Computed values

tetragonal AlIn [P4/mmm, tetragonal] by AM05 (remark: doubtful: the cell and its end members may not have kept one structure) -> energy of mixing from In and Al in the I4/mmm structure 192.4 meV/atom